Calculated properties

compound	symmetry	case	functional	remark	result
hydroxylated monoclinic HfO2(-111), with 2.3 terminal OH and 2.3 bridging OH per nm²	-	surface Hf atom (bonded to 6 O, and to Cl of the adsorbate; 1.5 Å below the adsorbate-free surface's top heavy atom) beside intact adsorbed SiCl2, coverage 0.76 per nm²	r²SCAN ΔSCF on r²SCAN+rVV10 geometries	its lab check passed, but had no case like this; its calibration, in a metal, may not carry over; at best metastable, as a reacted form is lower; less sure, as electrons probably drifted into a level that the hole pulls down; less sure for a transition metal in a compound	core-level Hf 4f7/2 binding energy (from the vacuum level of the adsorbate-free surface, calibrated to one measured line) 21.56 eV
gaseous Ta(O)Me2	-	name: dimethyloxotantalum	G0W0@ωB97X-D3(BJ)//ωB97X-D3(BJ)	not checked against measurements	binding energy of occupied level 1 (counted from the highest, with levels of like energy grouped) 7.8 eV; binding energy of occupied level 2 (counted from the highest, with levels of like energy grouped) 10.2 eV; binding energy of occupied level 3 (counted from the highest, with levels of like energy grouped) 11.1 eV; binding energy of occupied level 4 (counted from the highest, with levels of like energy grouped) 11.8 eV; binding energy of occupied level 5 (counted from the highest, with levels of like energy grouped) 11.9 eV; binding energy of occupied level 6 (counted from the highest, with levels of like energy grouped) 14.2 eV
HfF4(-111)	-	ligand transfer F* + HCl → Cl* + HF, which hands Cl to a top Hf atom (originally bonded to 6 F), 1.78 nm² cell	r²SCAN+rVV10	not checked against measurements	energy of the most strongly bound state found (relative to the separated reactants) -0.63 eV; reaction energy (from the most strongly bound state found to the separated products) 0.85 eV
monoclinic ZrO2	-	(N(O) + Ca(Zr)) complex, charge +2, spin 1/2, on the O site with 3 Zr at a mean 2.09 Å, about C1 symmetry, nucleus: Zr with 7 O at 2.04 to 2.32 Å, 3.12 Å from the atom with the most spin	HSE06	-	quadrupole coupling eQVzz/h of ⁹¹Zr -37.3 MHz; field-gradient asymmetry η 0.39; net spin on the atom (in its Voronoi cell) 0.009 electrons; net s spin on the atom (in its PAW sphere) 0.002 electrons; net p spin on the atom (in its PAW sphere) 0.001 electrons; net d spin on the atom (in its PAW sphere) 0.005 electrons
amorphous In2O3	-	O atom (bonded to 4 In; 3.92 Å from the defect) at an O vacancy holding two H (charge +2; as one H on metal and a hydroxyl; the missing O was bonded to 4 In; nearest metals In at 2.1 Å, In at 2.1 Å, In at 2.4 Å, In at 2.6 Å and In at 3.5 Å)	LAK on r²SCAN geometries	such values missed their lab check; a learned potential made the glass	quadrupole coupling C_Q of ¹⁷O -1.60 MHz
Ir	Fm-3m, No. 225	randomly distributed substitutional Ru on Ir sites, concentration of 5.8 per 100 host sites, no thermal vibrations, isotropic average	r²SCAN + Kubo-Greenwood on PBEsol geometries	the extrapolation to zero broadening is over 20% unsure; spin-orbit coupling, which is left out, would probably raise it	residual resistivity 0.94 μΩ cm; residual resistivity per defect concentration 0.16 μΩ cm per % of sites
Ag at the Σ7 (0001) twist grain boundary in hcp Ru	-	one solute atom per 1.33 nm²	r2SCAN	not checked against measurements	free-surface segregation energy from a substitutional site in bulk Ru (negative if bound) (solute at its most stable site on either fracture surface) -1.92 eV
amorphous InGaZnO4	-	Ga atom (bonded to 4 O; 2.92 Å from the defect) at an O vacancy (charge +2; the missing O was bonded to 2 Ga and 1 Zn; nearest metals Zn at 2.1 Å, Ga at 2.4 Å, Zn at 2.9 Å, Ga at 2.9 Å and In at 3.1 Å)	LAK on r²SCAN geometries	such values missed their lab check; a learned potential made the glass	quadrupole coupling C_Q of ⁷¹Ga 18.3 MHz
Pd(111) with a terrace Br coverage of 1.0 nm⁻²	-	etch step *PdBr + *Br → PdBr2(g) (the Pd is an adatom, and takes Br from the terrace), A = 1.05 nm² per surface cell	rev-vdW-DF2//r²SCAN+rVV10	not checked against measurements; its electronic state is in doubt; the open-shell product is less sure	desorption energy of the gaseous product 3.89 eV; desorption energy of the gaseous product (from its lowest adsorbed form found) 4.06 eV
Al2Au	Fm-3m, No. 225	point defect Sn(Al)	PBEsol on r²SCAN geometries	not checked against measurements	solution energy (against bulk Sn and bulk Al) 0.80 eV
amorphous indium gallium zinc oxide with an atomic ratio of In:Ga:Zn = 1:1:4	-	Zn atom (bonded to 4 O at 1.96 to 2.00 Å), pristine, quenched model 6	r²SCAN with semicore states	such values missed their lab check; a learned potential made the glass	quadrupole coupling C_Q of ⁶⁷Zn -20.2 MHz
RuO2	P42/mnm, No. 136	rutile-type, [001] uniaxial tension, all other stress components relaxed	r2SCAN	-	stiffness of the softest long-wavelength acoustic wave (at 10% tensile strain) 19.6 GPa; stiffness of the softest long-wavelength acoustic wave (at 12.5% tensile strain) 19.1 GPa